Calculated properties

crystal  space group  method  result
orthorhombic HgBe$_{2}$Te$_{3}$  Cmc2$_{1}$  r2SCAN+rVV10  modulus of rigidity 29 GPa; E 74 GPa
rhombohedral Li$_{3}$Ta$_{5}$V$_{3}$Fe$_{3}$Co$_{5}$Si$_{8}$  R3m  r2SCAN  V/N 13.0 Å³ per atom